Computed values

Calculations on CoLaSrH<sub>6</sub>(110) surface (F-43m, cubic) (5.1 Å thin film) with hybrid DFT (HSE06) (remark: doubtful: it includes the strain energy of another functional's geometry) yield a surface formation energy of 0.84 J m⁻².

With mBEEF, we obtain for InPt<sub>2</sub>Ca(10-10) surface (P6<sub>3</sub>/mmc, hexagonal) (3.9 Å thin film) (remark: doubtful: it includes the strain energy of another functional's geometry) a surface formation energy of 1.21 J m⁻².

With SevenNet-0 (machine-learned potential), we obtain for Sr<sub>2</sub>O<sub>5</sub>I(100) surface (C2, monoclinic) (9.1 Å thin film) a surface formation energy of 0.94 J m⁻².

Calculations on GaInNSb(100) surface (Pmn2<sub>1</sub>, orthorhombic) (5.7 Å thin film) with DFT (r2SCAN) yield a surface formation energy of 0.50 J m⁻².